First-principles data

- MoTe2, nanosheet, biaxially strained in plane by +0.5%: Stillinger-Weber (force field) strain energy per atom 0.603 meV atom⁻¹, average in-plane stress (tensile positive) 0.519 N/m
- AuTlTe2 (space group I-4m2, no. 119), -2.25% (001) biaxial strain, out-of-plane dimension fixed: MACE-MPA-0 (machine-learned potential) strain energy per atom 5.257 meV atom⁻¹, average in-plane normal stress (+ tensile, − compressive) -1.268 GPa
- MnZn (space group Pm-3m, no. 221), +2% (110) biaxial strain, out-of-plane dimension fixed: PET-OMat-S (machine-learned potential) strain energy per atom 6.724 meV atom⁻¹, average in-plane normal stress (+ tensile, − compressive) 3.692 GPa
- MgO, +0.75% uniaxial deformation along [110]: CHGNet 0.3.0 (machine-learned potential) strain energy per atom 0.343 meV atom⁻¹, uniaxial stress (tension positive) 1.512 GPa
- ordered Hf0.5Ti0.5O2 (space group C2/m, no. 12), biaxially strained by -1.2% in the (001) plane: MACE-MPA-0 (machine-learned potential) strain energy per atom 2.825 meV atom⁻¹, average in-plane normal stress (+ tensile, − compressive) -2.911 GPa
- Mg2STe (space group P3m1), +2.4% biaxial strain in the (11-20) plane: PET-OMAD-S (machine-learned potential) strain energy per atom 6.111 meV atom⁻¹, average in-plane normal stress (+ tensile, − compressive) 1.541 GPa
- YAgO2 (space group P63/mmc), +3.6% biaxial strain in the (0001) plane, other dimensions held: GGA-PBE strain energy per atom 26.93 meV atom⁻¹, average in-plane normal stress (+ tensile, − compressive) 6.848 GPa
- Li4SrSe2I2 (space group P4/mmm, no. 123), +4.5% shear deformation between [001] and [100]: PET-OMat-S (machine-learned potential) strain energy per atom 1.482 meV atom⁻¹, shear stress τ 0.381 GPa
- ordered Ge0.5Si0.5O2 (space group Cmmm, no. 65), biaxially strained by -1% in the (100) plane: PET-OMAD-S (machine-learned potential) strain energy per atom 3.686 meV atom⁻¹, average in-plane normal stress (+ tensile, − compressive) -7.044 GPa
- PbCdSSe (space group R3m, no. 160), +2% uniaxial deformation along [0001]: GGA-PBEsol strain energy per atom 1.748 meV atom⁻¹, uniaxial stress (tension positive) 1.183 GPa
- ordered ZnSe0.5Te0.5 (space group R3m, no. 160), +1% uniaxial deformation along [0001]: CHGNet 0.3.0 (machine-learned potential) strain energy per atom 0.287 meV atom⁻¹, uniaxial stress (tension positive) 0.303 GPa
- Li2CdZnF6 (space group R3, no. 146), -1.5% (11-20) biaxial strain, out-of-plane dimension fixed: SevenNet-l3i5 (machine-learned potential) strain energy per atom 2.007 meV atom⁻¹, average in-plane normal stress (+ tensile, − compressive) -1.876 GPa
- SiGe7 (space group P-43m), -1.5% biaxial strain in the (001) plane, other dimensions held: Tersoff (force field) strain energy per atom 6.060 meV atom⁻¹, average in-plane normal stress (+ tensile, − compressive) -3.001 GPa
- Sc2AgCuCl8 (space group P-4), +3% biaxial strain in the (110) plane: SevenNet-l3i5 (machine-learned potential) strain energy per atom 1.241 meV atom⁻¹, average in-plane normal stress (+ tensile, − compressive) 0.234 GPa
- Ga6PAs5 (space group P3m1, no. 156), biaxially strained by +2.4% in the (10-10) plane: PET-OMAD-S+D3(BJ) (machine-learned potential) strain energy per atom 10.86 meV atom⁻¹, average in-plane normal stress (+ tensile, − compressive) 3.274 GPa
- 21R-SiC, biaxially strained by +3.6% in the (0001) plane: PET-OMat-S (machine-learned potential) strain energy per atom 43.83 meV atom⁻¹, average in-plane normal stress (+ tensile, − compressive) 17.23 GPa
- MoSeTe (space group P3m1, no. 156), +4.5% shear deformation between [11-20] and [0001]: rev-vdW-DF2 strain energy per atom 2.426 meV atom⁻¹, shear stress τ 0.623 GPa
- CdZnSeTe (space group P3m1, no. 156), biaxially strained by -1% in the (0001) plane: PET-OMat-S (machine-learned potential) strain energy per atom 1.328 meV atom⁻¹, average in-plane normal stress (+ tensile, − compressive) -0.721 GPa
- W4GeSi7 (space group Pm), -1.6% biaxial strain in the (001) plane: MACE-MPA-0 (machine-learned potential) strain energy per atom 14.41 meV atom⁻¹, average in-plane normal stress (+ tensile, − compressive) -10.79 GPa
- ordered Sn0.5Ge0.5Te (space group Pm, no. 6), biaxially strained by +3% in the (001) plane: PET-OMat-S (machine-learned potential) strain energy per atom 12.94 meV atom⁻¹, average in-plane normal stress (+ tensile, − compressive) 1.972 GPa
- Si2GeN4 (space group P2_1/m, no. 11), +3.6% shear deformation between [100] and [010]: PET-OMat-S+D3(BJ) (machine-learned potential) strain energy per atom 3.576 meV atom⁻¹, shear stress τ 2.918 GPa
- In2GaAlN4 (space group P3m1), +2.4% uniaxial strain along [0001]: GFN1-xTB (tight binding) strain energy per atom 3.535 meV atom⁻¹, uniaxial stress (tension positive) 3.192 GPa
- NiS (space group Fm-3m, no. 225), +3% uniaxial deformation along [111]: PET-OMat-S (machine-learned potential) strain energy per atom 2.171 meV atom⁻¹, uniaxial stress (tension positive) 1.816 GPa
- ordered Mg0.5Zn0.5O (space group P3m1, no. 156), biaxially strained by -2% in the (0001) plane: GGA-PBE strain energy per atom 6.698 meV atom⁻¹, average in-plane normal stress (+ tensile, − compressive) -4.351 GPa
- CdI2-type HfS2, +2% uniaxial deformation along [1-100]: r²SCAN+D3(BJ)-ATM strain energy per atom 3.947 meV atom⁻¹, uniaxial stress (tension positive) 2.791 GPa
- MnFeCo2 (space group P2/m), +1% uniaxial strain along [100]: MEAM (force field) strain energy per atom 1.035 meV atom⁻¹, uniaxial stress (tension positive) 2.872 GPa
- MgZn2O3 (space group P3m1, no. 156), biaxially strained by +3% in the (10-10) plane: rigid-ion Morse (force field) strain energy per atom 9.699 meV atom⁻¹, average in-plane normal stress (+ tensile, − compressive) 4.486 GPa
- orthorhombic tridymite (SiO2) (space group C222_1, no. 20), biaxially strained by +1.5% in the (001) plane: non-SCC DFTB (tight binding) strain energy per atom 1.475 meV atom⁻¹, average in-plane normal stress (+ tensile, − compressive) 1.136 GPa
- GeSi3O8 (space group C2), -2.25% biaxial strain in the (001) plane: rigid-ion Morse (force field) strain energy per atom 2.153 meV atom⁻¹, average in-plane normal stress (+ tensile, − compressive) -1.170 GPa
- ScZnAlO4 (space group R3m), -1% biaxial strain in the (0001) plane: PET-OMAD-S (machine-learned potential) strain energy per atom 2.119 meV atom⁻¹, average in-plane normal stress (+ tensile, − compressive) -3.215 GPa
- TiWRuAl2 (space group I4mm, no. 107), -1% uniaxial deformation along [100]: GGA-PBEsol (remark: doubtful) strain energy per atom 0.266 meV atom⁻¹
- BeHgZn2Te4 (space group Pm, no. 6), biaxially strained by +3% in the (001) plane: MACE-MPA-0 (machine-learned potential) strain energy per atom 12.97 meV atom⁻¹, average in-plane normal stress (+ tensile, − compressive) 2.279 GPa